Computed values

| Crystal | Symmetry | Case | Method | Result |
|---|---|---|---|---|
| SnPtS4 | C2/m | uniaxially strained by +1.5% along [001] | PBE+D3(BJ) | me* 0.57 mₑ |
| In2TeSe | - | 2D slab | HSE06@PBE | theoretical bandgap 1.8 eV |